Calculated properties

We ran MACE-MPA-0 (machine-learned potential) on GeSiO4 (P21/c) and found that its bulk modulus is 243 GPa.